Computed values

monoclinic Co(NO₃)₂·2H₂O [#14]
functional: r²SCAN+U+rVV10
enthalpy of formation: -0.81 eV per atom
experimental value: Co(NO3)2(H2O)2 (phase not stated): formation enthalpy = -244.2 kcal/mol (298 K)

orthorhombic BiSn₂Ba₂ [#65]
functional: r²SCAN+rVV10
enthalpy of formation: -0.84 eV per atom

rhombohedral La₂SeF₄ [#166]
functional: HSE06+D3
enthalpy of formation: -3.93 eV per atom

Ti5O2 [C2/m]
functional: DFT-r2SCAN
enthalpy of formation: -1.70 eV per atom

orthorhombic Cr₂Nb₄Si₅ [#72]
functional: DFT-PBEsol
enthalpy of formation: -0.60 eV per atom

Ruddlesden–Popper Zr₂Sr₃O₇ [#36]
functional: DFT-r2SCAN
enthalpy of formation: -3.48 eV per atom

orthorhombic aluminum tantalate (AlTaO₄) [#60]
functional: r²SCANh
enthalpy of formation: -3.23 eV per atom

GaAl7O12 [R-3]
functional: DFT-r2SCAN
enthalpy of formation: -3.15 eV per atom

orthorhombic Pd₄Hf₃Ge₄ [#71]
functional: DFT-r2SCAN
enthalpy of formation: -0.69 eV per atom

rhombohedral Ca₂PI [#166]
functional: DFT-r2SCAN
enthalpy of formation: -1.64 eV per atom

quadruple perovskite Mn₄Cu₃TmO₁₂
functional: DFT-r2SCAN
enthalpy of formation: -1.93 eV per atom

monoclinic AcSeBr [#14]
functional: r²SCAN+rVV10
enthalpy of formation: -2.36 eV per atom